When the reaction In(CH3)3(g) → In(CH3)2* + CH3* (dissociative adsorption; In(CH3)2 goes to the As atom and CH3 to the Ga atom) at two top atoms that surface each other across a trough (bare Ga and bare As) on clean GaAs(110) (1.35 nm² cell) is calculated with r2SCAN+rVV10, the d_In-As (new bond, final state) is 2.70 Å and the d_C-Ga (new bond, final state) is 2.02 Å.